1. a-InGaZnO4, Zn atom (bonded to 5 O; 2.69 Å from the defect) at interstitial H (charge +1; as a hydroxyl; nearest metals Ga at 2.4 Å, Zn at 2.5 Å, Zn at 2.7 Å, Zn at 2.8 Å and Ga at 3.0 Å): r2SCAN meta-GGA (remark: not checked against measurements; a learned potential made the glass; without the cell's charged background, about 0.2 eV higher per unit of positive charge; with the core hole its sign may differ) initial-state Zn 1s binding energy relative to the average for zinc in the defect-free film -0.21 eV, initial-state chemical shift of the Zn 1s XPS binding energy from the same atom's defect-free value 0.33 eV